Calculated properties

Task: estimate the RPBE at r2SCAN's lattice result for the Hf<sub>Y</sub>-N<sub>O</sub> complex in cubic Y<sub>2</sub>O<sub>3</sub> (Ia-3) (charge 0, C1 symmetry, local vibrational mode: the only one) (remark: its lab check passed, but had no case like this).
Answer: harmonic frequency 695 cm⁻¹

Q: What does ωB97X-D3(BJ) give for gas-phase silyl group transfer between Ti(CH<sub>3</sub>)Cl<sub>3</sub> and Si<sub>2</sub>Cl<sub>6</sub> producing Ti(SiCl<sub>3</sub>)Cl<sub>3</sub> and SiCl<sub>3</sub>CH<sub>3</sub>?
A: The entropy of reaction at 298 K and 1 bar is 0.6 J/(mol K) and the vibrational zero-point term in Δ<sub>r</sub>H is 4.5 kJ mol⁻¹.

Q: What does HSE06 give for the Fe<sub>Ga</sub>-F<sub>i</sub> complex in alpha-GaN (charge -1, spin 5/2, about Cs symmetry, nucleus: Fe with 1 F at 1.95 Å and 4 N at 1.98 to 2.06 Å, part of the defect and with the most spin) (remark: transition-metal guests' couplings missed their lab check; the orbital term is left out, and may be large)?
A: The ⁵⁷Fe principal HFCC (least of the three by magnitude) is -17.1 MHz, the ⁵⁷Fe hyperfine principal value of intermediate magnitude is -17.3 MHz, the largest-magnitude principal value of the ⁵⁷Fe hyperfine tensor is -17.3 MHz and the core spin-polarisation part of the isotropic HFCC a<sub>iso</sub> of ⁵⁷Fe is -28.0 MHz.

Task: estimate the PBEsol result for a 4-atom Sn cluster on bare Ge(100), with buckled dimers (p(2×2)) (unreacted with the surface) (remark: the same calculation in r2SCAN+rVV10 missed its lab check; the flat form isn't level).
Answer: energy difference between heaped or upright and flat-lying structures (former minus latter) 1.12 eV

Task: estimate the LAK on r2SCAN geometries result for an O atom (bonded to 1 Ga and 2 Zn; 3.66 Å from the defect) at an O vacancy holding one H (charge +1; as H on metal; the missing O was bonded to 1 Ga and 3 Zn; nearest metals Zn at 1.7 Å, Zn at 2.0 Å, Ga at 2.1 Å, Zn at 2.9 Å and Ga at 3.4 Å) in amorphous Ga-Zn oxide (Ga:Zn = 1:1) (remark: such values missed their lab check; a learned potential made the glass).
Answer: ¹⁷O QCC (C_Q) 4.95 MHz

Q: What does HSE06-D3(BJ)//r2SCAN+rVV10 with a ωB97M-V cluster correction give for the etch step (*N)SiF3 + HF(g) + H2O(g) → *NH + H2O(g) + SiF4(g) (HF breaking the last Si-N back bond, with H2O as the proton's relay; once the site has reacted with 2 HF) on F/NH-terminated β-Si<sub>3</sub>N<sub>4</sub>(0001) (6.0 F/nm², 6.0 NH/nm²) (1.50 nm² cell) (remark: r2SCAN+rVV10 missed its lab check on barriers)?
A: The barrier height ΔE‡ above the adsorbed pre-reaction complex is 1.36 eV, the energy of the transition state with respect to the infinitely separated reactants is 0.42 eV and the backward barrier from the surface-bound products is 1.91 eV.

Task: estimate the ωB97M-V/SMD//B3LYP-D4 result for the aqueous oxidation of the Si-H bond of SiF3-H by H2O2 with F⁻ (3 further explicit waters, etchant at 1 mol/L, its parts already together, multistep oxidation) (remark: this method missed its lab check; the change with temperature is unreliable).
Answer: ΔG‡ at 80 °C (maximum rise in G from the reactants or any prior on- or off-path minimum) 77.4 kJ mol⁻¹ and decadic logarithm of the Eyring–Polanyi rate per bond in s⁻¹ at 80 °C with the pre-formed etchant complex at 1 mol dm⁻³ 1.4

Q: What does harmonic transition-state theory on RPBE//rev-vdW-DF2 give for the reaction SiH2I2* → SiH2I* + I* on Si-terminated PtSi(011) (axes b < a < c) precovered with 6.3 I per nm² (1.58 nm² cell) (remark: the barrier may be too high, as the path starts above the reactants' lowest state; the layer rearranges into a higher form than its reference, and a lower one may exist)?
A: The log10(reaction probability per collision from the gas) at 300 °C, site blocking by the layer ignored is -32.5.

Q: What does transition-state theory on HSE06-D3(BJ)//r2SCAN+rVV10 with a ωB97M-V cluster correction give for the reaction O-Ta(NMe2)2(OH)2* + H2O → O-Ta(NMe2)(OH)3* + HNMe2 (co-reactant's ligand exchange; following O-H* + Ta(NMe2)5 → O-Ta(NMe2)4* + HNMe2 and then O-Ta(NMe2)4* + H2O → O-Ta(NMe2)3(OH)* + HNMe2 and then O-Ta(NMe2)3(OH)* + H2O → O-Ta(NMe2)2(OH)2* + HNMe2; the grafted Ta is bonded to one O and one OH of the surface) on α-cristobalite SiO<sub>2</sub>(101) with a single-silanol density of 4.9 nm⁻² (1.63 nm² cell) (remark: r2SCAN+rVV10 missed its lab check on barriers; the products lie above the transition state)?
A: The base-10 logarithm of the forward reaction rate constant (s⁻¹) from the adsorbed complex at 400 °C is 9.7.

Task: estimate the PBEsol (partly with r2SCAN force constants) + T-matrix and Boltzmann transport result for Rh<sub>C</sub> in 4H-SiC (4H polytype, quasi-cubic (k) C site, charge -1, Rh relaxed off the site, no free-carrier scattering, 1e20 defects/cm³, averaged over directions) (remark: the same calculation in r2SCAN missed its lab check on dopants that give free carriers; the defect's scattering is probably a little low; from a small supercell, whose images affect the defect strongly).
Answer: phonon heat conductivity at a temperature of 200 K 201 W m-1 K-1, phonon heat conductivity at a temperature of 400 K 102 W m-1 K-1 and phonon heat conductivity at a temperature of 600 K 73.1 W m-1 K-1

Task: estimate the r2SCAN on HSE06 geometries result for Na on Ga's site in zinc-blende GaAs (F-43m) (charge -1, spin 1/2, about C3v symmetry, nucleus: Ga with 4 As at 2.45 to 2.46 Å, 4.2 Å from the atom with the most spin, mean of 3 alike).
Answer: spin density integrated over the atom's Voronoi cell -0.002 electrons

Task: estimate the ωB97M-V/SMD//B3LYP-D4 result for the aqueous cleavage of the In-O bond of In(OH)<sub>2</sub>(H<sub>2</sub>O)-OSn(OH)<sub>3</sub> (a cluster model of an oxide of In, Ga, Zn or Sn, such as IGZO or ITO) by HF (3 further explicit waters, etchant at 1 mol/L, a path on which the metal first binds the new group) (remark: this method missed its lab check; a structure keeps a stray imaginary mode; includes the metal's uptake of water; the metal may hold too few waters; forms with a further bridge, which can be much lower, were left out).
Answer: ΔG(separated reactants → product complex) at 25 °C -90.0 kJ mol⁻¹

Task: estimate the HSE06 (relaxed in HSE06) result for the O-site F dopant in amorphous InGaZnO (In/Ga/Zn = 3/1/1) (at an O site originally bonded to Ga at 1.87 Å, In at 2.18 Å, In at 2.25 Å, In at 2.30 Å, Fermi level at the conduction band minimum, against ½F2 and ½O2) (remark: a learned potential made the glass; not checked against measurements; one site in one model).
Answer: defect formation energy, q = +1 -0.75 eV

Task: estimate the ωB97M-V/SMD//B3LYP-D4 result for the fifth transition state in the aqueous cleavage of the Si-Ge bond of SiF3-Ge(SiH3)3 (a cluster model of SiGe) by OH⁻ (3 further explicit waters, etchant at 1 mol/L, associative path; at this point: H transfer).
Answer: central Si atomic charge (IAO) 2.00 e and partial charge on the leaving germanium from intrinsic atomic orbital analysis -0.46 e

Task: estimate the binary-encounter-Bethe (BEB) theory on G0W0 levels//ωB97X-D3(BJ) result for gaseous Ru(C6H6)2 (name: bis(benzene)ruthenium) (remark: not checked against measurements).
Answer: Maxwellian EII rate coefficient at kT_e = 2 eV 3.1e-15 m³/s, Maxwellian EII rate coefficient at kT_e = 3 eV 1.6e-14 m³/s, Maxwellian EII rate coefficient at kT_e = 5 eV 7.5e-14 m³/s and Maxwellian EII rate coefficient at kT_e = 10 eV 3.1e-13 m³/s

Task: estimate the LAK on r2SCAN geometries result for an In atom (bonded to 5 O; 2.62 Å from the defect) at two interstitial H from a split H2 (charge 0; as one H on metal and a hydroxyl; the metals nearest to either H are Zn at 1.8 Å, In at 2.0 Å, Zn at 2.5 Å, In at 2.6 Å and In at 2.6 Å) in amorphous ternary oxide containing indium and zinc in a mole ratio of 2 to 1 (remark: such values missed their lab check, which had only other elements; a learned potential made the glass).
Answer: QCC C_Q for In-115 179 MHz